Calculated properties

- cubic diamond (carbon), Sn on a lattice site complexed with a vacancy, charge +1, spin 1/2, about C2h symmetry, nucleus: C with 4 C at 1.51 to 1.55 Å, 1.51 Å from the atom with the most spin, mean of 2 alike: DD-PBE0 on HSE06 geometries A_iso(¹³C) -8.13 MHz, axial component b of the carbon-13 hyperfine tensor (A∥ = a + 2b) 0.78 MHz, integrated spin magnetization in the atom's Voronoi volume 0.000 electrons
- 4H-silicon carbide, Al dopant on a Si site complexed with a B dopant on a Si site, 4H polytype, charge -1, spin 1/2, on the hexagonal site of Si and the quasi-cubic site of Si, about Cs symmetry, nucleus: C with 4 Si at 1.88 to 1.89 Å, 2.95 Å from the atom with the most spin: r²SCAN on HSE06 geometries (remark: in a test radical the isotropic part was over 25% off the all-electron value) A_iso(¹³C) 15.4 MHz, axial component b of the carbon-13 hyperfine tensor (A∥ = a + 2b) 4.21 MHz